Calculated properties

[PBE] orthorhombic TiGaSb(1 0 0) surface (space group Fdd2), d_slab = 4.0 Å: work function = 4.43 eV
[PBE] CsCl-type RuTi(1 1 0) surface, d_slab = 8.7 Å: work function = 4.53 eV
[MS2] cubic CsRb(1 1 0) surface (space group Pm3̄m), d_slab = 20.3 Å: work function = 2.14 eV
[PBE] orthorhombic Ni₂CuSn(1 0 0) surface (space group Ama2), d_slab = 4.2 Å: work function = 4.40 eV
[LDA] ScS, (110) film, about 9 Å thick, with In for the outermost Sc: work function = 3.93 eV
[PBE] rhombohedral Co₃Cu₃Al₂(101̄0) surface (space group R3̄m), d_slab = 5.8 Å: work function = 4.18 eV
[PBE] Nb2C (space group P-3m1), (10-10) surface, 21.7 Å film: work function = 3.26 eV
[LDA] B1 TaC(1 1 0) surface, d_slab = 12.6 Å: work function = 4.09 eV; vs experimental value: TaC (Fm-3m): work function 3.8 eV
[PBE] fcc Co(1 1 1) surface, d_slab = 6.1 Å: work function = 4.97 eV; vs experimental value: Co (fcc, Fm-3m): work function 5 eV
[PBE] orthorhombic W₂MoSi₆(0 0 1) surface (space group C222), d_slab = 6.6 Å: work function = 4.32 eV
[PBEsol] cubic ThB₁₂(0 0 1) surface (space group Fm3̄m), d_slab = 11.3 Å: work function = 4.99 eV
[PBE+D3(BJ)] monoclinic Hf₂Sn₂Se₃S₅ (space group Cm), 2D sheet, N = 2 layers (remark: doubtful): work function = 6.23 eV